First-principles data

cobalt (space group Fm-3m, no. 225), free-standing wire, 0.73 nm across and running along [100],, 14-atom repeat unit
functional: r2SCAN on rescaled PBEsol geometries
remark: this method missed its lab check on elements' work functions
work function: 3.86 eV

Mo(110) substrate with a pseudomorphic Ti coating, 3 ML thick
functional: r2SCAN+rVV10
work function: 4.20 eV
shortest distance from the first layer to substrate Mo: 2.73 Å
magnitude of the top layer's Hirshfeld spin moment per atom: 1.42 μB
top layer's d-band centre relative to the Fermi level: 1.38 eV

Al (space group Fm-3m), free-standing 1.79 nm thick (100) film, 9 atomic layers
functional: PBEsol on rescaled r2SCAN geometries
remark: this method missed its lab check on elements' work functions
work function: 4.29 eV

iridium (211) substrate carrying an adsorbed layer of atomic aluminum, surface cell area 1.09 nm²
functional: rev-vdW-DF2
remark: lies above a mixture of thinner and denser layers in rev-vdW-DF2
work function (9.1 per nm²): 4.52 eV
mean Bader charge per adsorbate (9.1 per nm²): 1.31 e
work function (11.9 per nm²): 4.35 eV
work function (12.8 per nm²): 4.34 eV
mean Bader charge per adsorbate (12.8 per nm²): 1.18 e

adsorbate layer of N(CH3)2 on Si-terminated C54-type TiSi2(111), surface cell area 1.36 nm²
functional: rev-vdW-DF2
remark: the surface itself rearranges; may be far too high, as forms that rebuild the surface were set aside
work function (6.6 per nm²): 3.28 eV
mean Bader charge per adsorbate (6.6 per nm²): -0.77 e
work function (7.3 per nm²): 3.17 eV
mean Bader charge per adsorbate (7.3 per nm²): -0.78 e
work function (8.1 per nm²): 3.04 eV
mean Bader charge per adsorbate (8.1 per nm²): -0.79 e

pseudomorphic Nb on Ir(111), 1 monolayer
functional: r2SCAN+rVV10
work function: 5.24 eV
shortest distance from the first layer to substrate Ir: 2.75 Å
Bader charge per atom of the first layer: 0.42 e
magnitude of the top layer's Hirshfeld spin moment per atom: 0.17 μB
top layer's d-band centre relative to the Fermi level: 0.80 eV

CH3/NbSi2(10-12) adlayer system with Si termination, surface cell area 1.53 nm²
functional: rev-vdW-DF2
remark: the surface itself rearranges; at best metastable in rev-vdW-DF2; may be far too high, as forms that rebuild the surface were set aside
work function (11.1 per nm²): 3.43 eV
mean Bader charge per adsorbate (11.1 per nm²): -0.67 e
work function (11.7 per nm²): 3.32 eV
mean Bader charge per adsorbate (11.7 per nm²): -0.66 e

Pt(111) substrate with a pseudomorphic Co coating, 1 ML film
functional: r2SCAN+rVV10
remark: the slab's magnetism may be an artefact
work function: 4.70 eV
shortest distance from the first layer to substrate Pt: 2.55 Å
Bader charge per atom of the first layer: 0.27 e
magnitude of the top layer's Hirshfeld spin moment per atom: 2.14 μB
top layer's d-band centre relative to the Fermi level: -1.70 eV